Computed values

| Compound | Space group | System | Theory | Remark | Step dipole moment per period (positive if it lowers the work function) [D] |
|---|---|---|---|---|---|
| Ni | Fm-3m | [011]-oriented step edge on the (100) face, obtained from the unreconstructed stepped (3 -1 1) surface with single-layer steps and 3.7 Å terraces | DFT-PBEsol | such dipoles came out smaller than the few measured ones | 0.065 |